HSE06 ΔSCF on r²SCAN+rVV10 geometries run on fluorinated monoclinic HfO2(001), with 7.6 bridging F per nm², surface Hf atom (bonded to 4 O and 2 F, and to S of the adsorbate; 1.0 Å below the adsorbate-free surface's top heavy atom) beside intact adsorbed EtSH, coverage 0.95 per nm² (remark: its lab check passed, but had no case like this; one of several forms of this termination; the surface is metastable, as it has a lower form; its calibration, in a metal, may not carry over; less sure for a transition metal in a compound) finished: core-level Hf 4f7/2 binding energy (from the vacuum level of the adsorbate-free surface, calibrated to one measured line) = 22.57 eV
RPBE ΔSCF on r²SCAN+rVV10 geometries run on bare Ti(0001) slab, surface Ti atom (bonded to 9 Ti, and to O of the adsorbate; level with the adsorbate-free surface's top heavy atom; one of 3 alike) beside reacted acetic acid (split into C2H3O (on Ti) and OH (on Ti)), areal coverage of 0.84 per square nanometer (remark: its lab check passed, but had no case like this; other products may be lower) finished: core-level Ti 2p3/2 binding energy (from the Fermi level, calibrated to one measured line) = 453.82 eV, core-level Ti 2p3/2 binding-energy shift (relative to the substrate's own line) = 0.09 eV